Simulation summary

[DFT (PBEsol)] TiCo₃Al₂ (Cmmm): net magnetic moment = 0.15 μB/atom
[DFT (PBEsol)] YAgS₂ (P3m1) (remark: without LO-TO splitting): highest zone-center phonon frequency = 321 cm-1
[DFT (PBEsol)] SrRh₂ (P6₃/mmc): density of states within about 0.4 eV of the Fermi level = 1.017 states/eV per atom
[hybrid DFT (HSE06)] BaPd2Au (R-3m) (remark: doubtful: it includes the strain energy of another functional's geometry): formation energy = -0.63 eV/atom
[DFT (r2SCAN)] NbSn₂S₆ (R3̄), two-dimensional crystal, 1 layer thick (remark: doubtful: it includes the strain energy of another functional's geometry): formation energy = -0.67 eV/atom
[DFT (PBEsol)] Ge₂CSn₃Si₂ (Cm): volume = 22.4 Å³/atom
[DFT (r2SCAN)] Nb₄Cr₄CN₃ (Amm2), neutral Cr on the Nb site (next to 5 N), 24-atom host supercell (remark: doubtful: the cells may be in different spin or electronic states, so their differences needn't come from the stated change): density of states within about 0.4 eV of the Fermi level = 0.368 states/eV per atom
[rev-vdW-DF2] NbW₄S₅Se₅ (Cm), two-dimensional crystal, 2 ML (remark: doubtful: the average over energy may be far from the value at the Fermi level itself, and can even change the other way): density of states within about 0.2 eV of the Fermi level = 0.298 states/eV per atom